Calculated properties

Task: estimate the GGA-PBE result for the Cd1 O3 Zn2(010) surface (space group Imm2, No. 44) (film 10.2 angstroms in thickness).
Answer: calculated energy band gap 0.82 eV

Task: estimate the PBEsol0 result for the Al1 As3 In4 P2(100) surface (space group I-4m2, No. 119) (film 8.4 angstroms in thickness).
Answer: calculated energy band gap 2.40 eV

Q: What does GGA-PBE give for the C1 Hf1 N2 Zr2(10-10) surface (space group P-3m1, No. 164) (film 5.6 angstroms in thickness)?
A: The calculated energy band gap is 0.00 eV.

Q: What does rev-vdW-DF2 give for a thin film exposing the (001) face of Ge1 Ni1 (around 9 angstroms thick, outermost germanium swapped out for aluminum)?
A: The calculated energy band gap is 0.00 eV.

Task: estimate the r²SCAN result for HfNbN2 (space group P-6m2).
Answer: calculated energy band gap 0.00 eV

Task: estimate the HSE06@PBE result for a freestanding sheet of Br3 Sb1 (space group C2/m, No. 12) (2L).
Answer: calculated energy band gap 3.08 eV

Task: estimate the PBE0 result for Ni1 Pd1 Sn2 Zr2 (space group P-4m2, No. 115).
Answer: calculated energy band gap 0.92 eV

In the lab, Mn1 P1 Se3 (R-3) shows an optical gap of 2.5 eV.
Task: estimate the rVV10 result for Mn1 P1 Se3 (space group C2/m, No. 12) (remark: not the ground state).
Answer: calculated energy band gap 0.00 eV

Task: estimate the GGA-PBEsol result for the B1 Fe1 Ni1(010) surface (space group Ima2, No. 46) (film 10.0 angstroms in thickness).
Answer: calculated energy band gap 0.00 eV

Q: What does GGA-PBEsol give for Cd5 Mg2 O8 Zn1 (space group Pm, No. 6)?
A: The calculated energy band gap is 0.19 eV.

Experimentally, bulk Al (Fm-3m) has a band gap of 0 eV (a metal, no gap).
Q: What does LDA give for the fcc Al(001) surface (film 10.1 angstroms in thickness)?
A: The calculated energy band gap is 0.00 eV.

Q: What does HSE give for Ge2 S2 Sn1 Te1 (space group P3m1, No. 156)?
A: The calculated energy band gap is 0.68 eV.